Simulation summary

trigonal Pb₃S₂Se (space group P-3m1, no. 164) / PBEsol / volume 26.6 Å3/atom